{"formula": "MgO", "sg": "Fm-3m", "case": "Sc on Mg's site next to Sc on Mg's site", "xc": "PBE0", "binding energy Eb ((Sc_Mg–Sc_Mg)[+2] from Sc_Mg[+1] + Sc_Mg[+1], positive if bound) [eV]": -0.50, "binding energy Eb ((Sc_Mg–Sc_Mg)[+1] from Sc_Mg[0] + Sc_Mg[+1], positive if bound) [eV]": 0.65, "binding energy Eb ((Sc_Mg–Sc_Mg)[0] from Sc_Mg[0] + Sc_Mg[0], positive if bound) [eV]": 0.86}
{"formula": "monoclinic ZrO2", "case": "ruthenium interstitial", "xc": "HSE06", "remark": "further charges may be stable", "(0/+1) defect level above the top of the valence band [eV]": 3.77, "(0/+1) defect level below the bottom of the conduction band [eV]": 1.49, "(−2/0) defect level above the top of the valence band [eV]": 4.64, "(−2/0) defect level below the bottom of the conduction band [eV]": 0.61}